Calculated properties

Within r²SCAN+rVV10, In-substituted AlN in the zinc blende structure, with an In cation site fraction of 25% (stress-free, one quasi-random Al36In12N48 cell) (remark: not checked against measurements) is found to have a relative energy with respect to the wurtzite phase of 34.5 meV per formula unit.
Within r2SCAN, the Σ27 (115)[1-10] symmetric tilt grain boundary in CsCl-type RuAl is found to have a distance from the center of the largest interstitial hole to the nearest nucleus of 1.99 Å.
A C atom (in CH3O3S; bonded to 3 H and S) of the adsorbed product of the step OH* + MeSO3H → O3SMe* + H2O on OH-terminated MgO(111) with a bridging OH density of 13.1 nm⁻² (coverage 1.09 per nm²) was studied in r²SCAN+rVV10 (remark: the product may have lower forms), where its bond distance R(C–H) equals 1.09 Å, its bond distance R(C–S) equals 1.77 Å and its height z (z = 0 at the top heavy atom of the adsorbate-free surface) equals 2.6 Å.
a single Cu adatom at an A-type step on Cu(111) with 50% Ru in the edge row, at every other site was studied in transition-state theory on RPBE with PBEsol's prefactor (remark: the same calculation in r2SCAN+rVV10 missed its lab check on barriers; the added element's arrangement is assumed), where its interlayer mass-transport rate per path, hopping mechanism, downward, at 25 °C equals 1.7e+07 s⁻¹, its interlayer mass-transport rate per path, hopping mechanism, downward, at 100 °C equals 1.8e+08 s⁻¹, its interlayer mass-transport rate per path, hopping mechanism, downward, at 250 °C equals 2.6e+09 s⁻¹ and its interlayer mass-transport rate per path, hopping mechanism, downward, at 400 °C equals 1.2e+10 s⁻¹.
Within DD-PBE0 + transition-state theory with r²SCAN prefactors, H at an interstitial site in low-density amorphous InGaZnO4, ρ = 5.24 g cm⁻³ (mean over sites) (remark: a learned potential made the glass; not checked against measurements) is found to have a log10(k/s⁻¹) for the lowest-barrier proton transfer between O atoms at 100 °C, q = +1 of 3.9, a log10(k/s⁻¹) for the lowest-barrier proton transfer between O atoms at 250 °C, q = +1 of 6.5 and a log10(k/s⁻¹) for the lowest-barrier proton transfer between O atoms at 400 °C, q = +1 of 7.9.
[Zn(HO2)(H2O)5]+ (solvent: water) (octahedral, singlet, ligand bound by 1 O, protonated at O; ligand, in any protonation state: peroxide) was studied in ωB97M-V/SMD//B3LYP-D4 with no outer waters, where its Wiberg bond index (WBI) for Zn–O(ligand) equals 0.19, its smallest WBI between Zn and a coordinated water molecule equals 0.10 and its WBI_max(Zn–OH₂) equals 0.11.
Within TASK on r²SCAN+rVV10 geometries, the Ru/o-Hf0.5Zr0.5O2/Ru stack in short circuit ((001)-oriented Pca2_1 film, (0001)-oriented metal) (8 cation planes thick, ordered alloy, hcp Ru strained to fit the film, abrupt single-domain model, polarization counted from cubic fluorite) (remark: the same calculation in r2SCAN+rVV10 missed its lab check; the electrode is strained by up to 5.9%; includes any change in the interface's bonding) is found to have a change in the interfacial barrier EC − EF on ferroelectric switching (P away from minus toward the electrode) of -0.27 eV.
A vacant O site (Va_O) in baddeleyite-type hafnium dioxide (charge -2, spin 1, on the O site with 4 Hf at a mean 2.20 Å, about C1 symmetry, nucleus: Hf with 7 O at 2.06 to 2.24 Å, 3.42 Å from the atom with the most spin) was studied in r²SCAN on HSE06 geometries (remark: hardly checked against measurements for such a metal; the ground state is unsure; the orbital term is left out, and may be large; the isotropic part lacks core polarization), where its ¹⁷⁷Hf Fermi contact hyperfine interaction equals 9.96 MHz and its ¹⁷⁷Hf anisotropic hyperfine parameter b (A∥ = a + 2b) equals -0.42 MHz.
gaseous Rh(iPr-amd)(CO) (name: carbonyl(N,N'-diisopropylacetamidinato)rhodium) was studied in ωB97X-D3(BJ), where its Rh Hirshfeld charge equals 0.20 e, its Hirshfeld charge on the N,N'-diisopropylacetamidinato ligand equals -0.09 e and its charge on the carbonyl ligand from Hirshfeld population analysis equals -0.12 e.
an isolated pair of neutral B and Pb atoms (lowest electronic state found, relative to the separate atoms) was studied in scalar-relativistic ωB97M-V (remark: not checked against measurements; lacks spin-orbit coupling, which matters here), where its pair potential V(r) at r = 1.4 Å equals 9.124 eV, its pair potential V(r) at r = 1.5 Å equals 5.201 eV, its pair potential V(r) at r = 1.6 Å equals 2.582 eV, its pair potential V(r) at r = 1.8 Å equals -0.403 eV and its pair potential V(r) at r = 2 Å equals -1.842 eV.
Within r2SCAN, the N-H pair (N_P–H_i) in ZB indium monophosphide (in its lowest form at each charge) is found to have an algebraically smallest eigenvalue of Pij, the elastic dipole tensor, in the 0 charge state (positive if the crystal expands) of -6.1 eV, a second-largest principal component of the elastic dipole tensor for charge state 0 (positive if the defect expands the lattice) of -6.1 eV and a largest principal value of the elastic dipole tensor in charge state 0 (positive for lattice expansion) of 4.1 eV.
An inhibitor layer of phenol (bound by phenol → C6H5O* + H*, opening a bond of the surface) on amorphous Si3N4 with 4.3 NH2 and 4.3 NH per nm² (1.16 nm² cell) was studied in HSE06-D3(BJ)//r²SCAN+rVV10 (remark: r2SCAN+rVV10 missed its lab check on layers' densities and losses; one patch of a glass that a learned potential made; sensitive to the site; the slab has a lower form), where its coverage-dependent reaction energy per added molecule (0 to 0.9 molecules per nm²) equals -1.89 eV, its coverage-dependent reaction energy per added molecule (0.9 to 1.7 molecules per nm²) equals -1.81 eV and its coverage-dependent reaction energy per added molecule (1.7 to 2.6 molecules per nm²) equals -1.10 eV.
A C atom (in a molecule with no bond to the surface; bonded to 3 H and C; one of 8 alike) of intact adsorbed Hf(NEt2)4 on low-cristobalite SiO2 (101) facet terminated by single silanols at 4.9/nm² (coverage 0.61 per nm²) was studied in r²SCAN+rVV10 (remark: at best metastable, as a reacted form is lower), where its bond distance R(C–H) equals 1.09 Å, its r(C-C) equals 1.53 Å and its height z (z = 0 at the top heavy atom of the adsorbate-free surface) equals 6.2 Å.
An O atom (neighbours Ga at 1.93 Å (which has 5 O), Ga at 1.93 Å (5 O), In at 2.09 Å (5 O); 3.69 Å from the defect) at an O vacancy (charge +1; the missing O was bonded to 1 In, 1 Ga and 1 Zn; nearest metals In at 2.3 Å, Zn at 2.3 Å, Ga at 2.6 Å, Zn at 3.2 Å and Ga at 3.6 Å) in amorphous oxide with a metal composition of In:Ga:Zn = 1:3:2 was studied in LAK on r²SCAN geometries (remark: a learned potential made the glass; it may ionize in a larger cell; this form is never the stable one in HSE06), where its spin-up minus spin-down s-electron count in the atomic PAW sphere equals 0.006 electrons and its on-site p spin magnetisation within the PAW radius equals 0.064 electrons.
Within r2SCAN, an O atom (bonded to 4 In; 3.71 Å from the defect) at interstitial H (charge +1; as a hydroxyl; nearest metals In at 2.7 Å, In at 2.8 Å, In at 3.1 Å, In at 3.2 Å and In at 3.2 Å) in am-In2O3 (remark: not checked against measurements; a learned potential made the glass; includes a lasting rearrangement of the glass; without the cell's charged background, about 0.2 eV higher per unit of positive charge; with the core hole its sign may differ) is found to have an initial-state O 1s binding energy relative to the average for oxygen in the defect-free film of 0.90 eV and a change in the atom's initial-state O 1s binding energy on introducing the defect of 0.23 eV.
MoO2 adsorbed on Si-terminated t-MoSi2(112) was studied in optB88-vdW//rev-vdW-DF2 (remark: the same calculation in rev-vdW-DF2 missed its lab check on binding energies), where its adsorption free energy in the harmonic approximation at 200 °C and 10 Pa equals -4.51 eV, its adsorption free energy in the harmonic approximation at 300 °C and 10 Pa equals -4.22 eV and its adsorption free energy in the harmonic approximation at 400 °C and 10 Pa equals -3.93 eV.
A Zn atom (bonded to 4 O at 1.92 to 2.04 Å) in a-In-Zn-O (cation ratio In:Zn = 1:1) (defect-free, quenched sample 2) was studied in LAK on r²SCAN geometries (remark: such values missed their lab check; a learned potential made the glass), where its nuclear quadrupole coupling constant C_Q of ⁶⁷Zn equals 21.8 MHz.
the ligand redistribution Ga(CH3)3(g) + TiCl4(g) → Ga(CH3)2Cl(g) + Ti(CH3)Cl3(g) was studied in PBE0-D3(BJ)//ωB97X-D3(BJ) (remark: not checked against measurements; a lower saddle may exist), where its enthalpy of the singlet transition state for step 2 of 2 relative to the separated reactants at 298 K equals 6.1 kJ mol⁻¹.
AlH3Cl(ads) → AlH2Cl(ads) + H(ads) on Al-terminated Al3Ta(110) was studied in r²SCAN+rVV10//rev-vdW-DF2 (remark: the same calculation in rev-vdW-DF2 missed its lab check), where its transition-state energy relative to the adsorbed reactant equals 0.22 eV.
Within r2SCAN, an O atom (of a hydroxyl; neighbours Zn at 2.00 Å (which has 4 O), In at 2.21 Å (5 O), In at 2.27 Å (6 O); H at 0.971 Å; 0.97 Å from the defect) at interstitial H (charge +1; as a hydroxyl; nearest metals Zn at 2.2 Å, Ga at 2.5 Å, In at 2.6 Å, In at 2.9 Å and In at 2.9 Å) in amorphous In-Ga-Zn oxide (In:Ga:Zn = 3:1:2) (remark: such values missed their lab check; a learned potential made the glass) is found to have a nuclear quadrupole coupling constant C_Q of ¹⁷O of -6.58 MHz and a ηQ of 0.08.
the gas-phase reaction GaCpCl2 → GaCpCl + Cl was studied in a collision-limit estimate on ωB97M(2)//PBE0-D3(BJ) (remark: not checked against measurements), where its log₁₀ of the upper-bound high-pressure-limit rate coefficient in s⁻¹ at 200 °C equals -27.2, its log₁₀ of the upper-bound high-pressure-limit rate coefficient in s⁻¹ at 300 °C equals -19.4 and its log₁₀ of the upper-bound high-pressure-limit rate coefficient in s⁻¹ at 400 °C equals -14.0.
An inhibitor layer of 1,2-ethanedithiol (bound by ethanedithiol → C2H5S2* + ½ H2) on clean (100)-oriented TiN surface (1.78 nm² cell) was studied in optB88-vdW//r²SCAN+rVV10 (remark: r2SCAN+rVV10 missed its lab check on layers' densities and losses), where its number of molecules per unit area at saturation (until sites run out or further molecules gain over 0.9 eV less than the first) equals 3.4 molecules per nm².
Within PBEsol, titanium diphosphide in Pnma (r2SCAN structure, axes b < a < c) is found to have an a-axis ρ₀λ figure of merit in the constant-mean-free-path approximation of 29.2 ×10⁻¹⁶ Ω m², a resistivity–mean free path product for transport along b, constant-λ approximation of 30.6 ×10⁻¹⁶ Ω m², a ρ₀λ product along c (constant mean free path approximation) of 60.9 ×10⁻¹⁶ Ω m² and a constant-mean-free-path ρλ (harmonic mean over the three principal axes) of 36.0 ×10⁻¹⁶ Ω m².
the gas-phase reaction GeMe3(nPr) → GeHMe3 + propene was studied in r²SCAN-D4//PBE0-D3(BJ) (remark: not checked against measurements), where its enthalpy change of the reaction at 298 K equals 105.7 kJ mol⁻¹.